Simulation summary

## CuI2, ultrathin sheet
vdW-DF-C09 results
lowest zone-centre optic mode frequency (negative when imaginary): 48.58 cm-1